Calculated properties

WCrP2 (P63/mmc) by r2SCAN -> bulk modulus 141 GPa
ScPtAs (Pnma) by r2SCAN -> bulk modulus 147 GPa
Cu₃O₄ (C2/m) by r2SCAN+rVV10 -> bulk modulus 136 GPa
Re₂MnB₃ (Cmcm), NSP calculation by PBE -> bulk modulus 341 GPa